Simulation summary

Q: What does r²SCAN give for a neutral Zn vacancy (site 3 of 3) in Sr5Zn6 (Cmmm) (33-atom cell)?
A: The density of states within about 0.4 eV of the Fermi level is 0.818 states/eV per atom.